HSE06 gives BaLa₂ZnSe₅ [Pnma] a calculated lowest direct bandgap of 2.37 eV.
the study of doping limits (r2SCAN+rVV10, against HSE06's band edges) gives Ga₁₂SbAs₂P₉ [I222] an n-type pinning energy below the CBM of 0.00 eV and a Fermi-level limit for hole doping, measured upward from the top of the valence band of -0.70 eV.
r2SCAN predicts that La4O5Te [I-4m2] has a volume per atom of 21 A^3/atom.
r2SCAN gives a (150)-oriented ZrNiB₂ surface [Cmcm] (ISPIN = 1) a WF of 4.1 eV.